reaction Rh(MeCp)* + O* → Rh* + cyclo[C(CH3)(O)CHCHCHCH]* on Rh(100)
functional: harmonic transition-state theory on r2SCAN+rVV10//rev-vdW-DF2
remark: the same calculation in rev-vdW-DF2 missed its lab check on barriers; a ligand is bound by another atom than usual; an adsorbate's ring lies on the surface, and has nearly left its metal; the saddle is only one stage's, and another may be higher; DFT didn't follow the whole path
log10(kf/s⁻¹) at 200 °C, per site at unit coverages: -9.7
log10(kf/s⁻¹) at 300 °C, per site at unit coverages: -5.8
log10(kf/s⁻¹) at 400 °C, per site at unit coverages: -3.1

reaction Ir(C2H4)2(Cp)* → Ir(cyclo[CCHCHCHCH])(C2H4)2* + H* on Ir(211) precovered with 1.6 (Cp) per nm², A = 1.82 nm²
functional: harmonic transition-state theory on RPBE//rev-vdW-DF2
remark: an adsorbate's ring lies on the surface, and has nearly left its metal; may be too fast, as any rise to the separated fragments isn't counted; the reactant is unbound in this method, so this means little
log10 k_fwd (s⁻¹) at 200 °C: 9.3
log10 k_fwd (s⁻¹) at 300 °C: 10.0
log10 k_fwd (s⁻¹) at 400 °C: 10.5